Calculated properties

We ran vdW-DF2 on 1,3-dimethylimidazol-2-ylidene adsorbed on Mo(110), with half a layer of O in threefold hollows (2×1) (intact molecule, surface coverage 0.89 nm^-2) and found that its minimum C-Mo distance between adsorbate C and surface Mo is 2.37 Å.